1. Mg5Sr [P4/mmm], potassium substituting for strontium (K_Sr), 1 out of 9: DFT (PBEsol) (remark: doubtful) mean density of states in a window of roughly ±0.4 eV centred on E_F 0.473 states/eV per atom
2. Heusler Co2GaMn, germanium substituting for gallium (Ge_Ga), 1 out of 8: DFT (PBEsol) mean density of states in a window of roughly ±0.4 eV centred on E_F 0.641 states/eV per atom, spin polarisation in the vicinity of the Fermi level 61.20 %, M_tot per cell 33.47 Bohr magnetons, max. atomic spin moment m_s 2.747 Bohr magnetons
3. VAu [P4/nmm], neutral V vacancy, 32-atom cell: HSE06 hybrid DFT mean density of states in a window of roughly ±0.4 eV centred on E_F 0.615 states/eV per atom
4. Au6La5Sr [C2/m], silver substituting for gold (Ag_Au) (next to 6 Au, 6 La and 2 Sr), 1 out of 18: HSE06 hybrid DFT mean density of states in a window of roughly ±0.4 eV centred on E_F 0.624 states/eV per atom
5. MnNbRu2 [P4/mmm], neutral niobium-on-manganese antisite (Nb_Mn), supercell of 32 atoms: TASK mean density of states in a window of roughly ±0.4 eV centred on E_F 0.455 states/eV per atom, spin polarisation in the vicinity of the Fermi level 48.13 %, M_tot per cell 30.82 Bohr magnetons, max. atomic spin moment m_s 4.079 Bohr magnetons
6. AgCu2Ga2 [P4/mbm], platinum substituting for copper (Pt_Cu), 1 out of 12: DFT (PBEsol) mean density of states in a window of roughly ±0.4 eV centred on E_F 0.220 states/eV per atom
7. AsBiZr2 [P63/mmc]: DFT-LDA mean density of states in a window of roughly ±0.4 eV centred on E_F 0.355 states/eV per atom
8. α-Co [P63/mmc], substitutional hafnium impurity (Hf_Co), 1 out of 36: r2SCAN+rVV10 mean density of states in a window of roughly ±0.4 eV centred on E_F 0.846 states/eV per atom, spin polarisation in the vicinity of the Fermi level -66.57 %, max. atomic spin moment m_s 1.899 Bohr magnetons
9. NTiW [I41md]: r2SCAN+rVV10 mean density of states in a window of roughly ±0.4 eV centred on E_F 0.512 states/eV per atom
10. Ni2PO5 [Fddd], neutral H interstitial, 32-atom cell: r2SCAN meta-GGA mean density of states in a window of roughly ±0.4 eV centred on E_F 0.171 states/eV per atom, spin polarisation in the vicinity of the Fermi level 6.04 %, M_tot per cell 0.749 Bohr magnetons, max. atomic spin moment m_s 1.587 Bohr magnetons
11. Ba8AuAg3 [R-3m]: r2SCAN+SOC mean density of states in a window of roughly ±0.4 eV centred on E_F 1.032 states/eV per atom
12. In3La2Zn2 [P21/m], aluminum substituting for zinc (Al_Zn), 1 out of 8: r2SCAN meta-GGA (remark: doubtful: the average over energy may be far from the value at the Fermi level itself, and can even change the other way) mean density of states in a window of roughly ±0.4 eV centred on E_F 0.379 states/eV per atom
13. In5Ni2Zr [C2/m], iron substituting for nickel (Fe_Ni), 1 out of 8: DFT (PBEsol) mean density of states in a window of roughly ±0.4 eV centred on E_F 0.431 states/eV per atom, spin polarisation in the vicinity of the Fermi level -14.56 %, M_tot per cell 1.909 Bohr magnetons, max. atomic spin moment m_s 1.861 Bohr magnetons
14. Al3GaLa2Zn4 [P-4m2], neutral missing lanthanum atom (v_La), supercell of 30 atoms: BLYP mean density of states in a window of roughly ±0.4 eV centred on E_F 0.377 states/eV per atom
15. HfS2SnTe2 [P3m1], neutral tellurium-on-tin antisite (Te_Sn) (next to 6 Te), supercell of 36 atoms: r2SCAN+D3(BJ) mean density of states in a window of roughly ±0.4 eV centred on E_F 0.277 states/eV per atom
16. Nb2Ti [I4/mmm], neutral niobium-on-titanium antisite (Nb_Ti), supercell of 27 atoms: r2SCAN meta-GGA mean density of states in a window of roughly ±0.4 eV centred on E_F 1.499 states/eV per atom